Within PBEsol, high-pressure clinoenstatite (MgSiO3) (C2/c) (+2% biaxial strain in the (100) plane, other dimensions held) is found to have a theoretical minimum direct band gap of 4.438 eV. Experimentally, unstrained MgSiO3 (enstatite, Pbca) has a band gap of 8.8 eV (300 K, normal-incidence specular reflectance).

Within HSE06, monoclinic Mg2MnCdSeTe3 (Pm, monoclinic) (using the Mg2CdHgSeTe3 cell parameters) is found to have a net magnetization of 0.62 μB per atom.

cubic perovskite sodium niobate (external pressure of 2 GPa) was studied in PBEsol, where its theoretical band gap equals 1.64 eV. When NaNbO3 (cubic, Pm-3m) at ambient pressure is measured, the optical gap is 3.29 eV (powder, polymerised gel synthesis, UV-visible absorption).

Within r2SCAN, ZrWCSi (R3m) is found to have a heat of formation of -0.33 eV/atom.